DFT results

formula	functional	remark	result
a-SiO₂–B₂O₃–ZrO₂ (80 mol% SiO₂, 14.3 mol% B₂O₃, 5.7 mol% ZrO₂)	r2SCAN+rVV10	a learned potential made the glass	density ρ 2.271 g/cc; modulus of elasticity 51.4 GPa; mean cationic coordination number ⟨CN⟩ 3.80; mean nearest-neighbour bond distance 1.594 angstrom; ΔE_form -2.90 eV/atom
amorphous Ge29Si20Te27Se24	r2SCAN with HSE06's shift	a learned potential made the glass; this method failed a lab check: Tauc gap, between like materials	calculated Tauc gap 0.954 eV
a-ZnO–WO₃–Ga₂O₃ (76.9 mol% ZnO, 20.5 mol% WO₃, 2.6 mol% Ga₂O₃)	r²SCAN	a learned potential made the glass	static relative permittivity 12.1
Fe₆₆Nb₁₆B₁₈ metallic glass (at.%)	r²SCAN	a learned potential made the glass	density ρ 7.621 g/cc; mean coordination number 12.1; mean nearest-neighbour bond distance 2.555 angstrom; ΔE_form 0.0270 eV/atom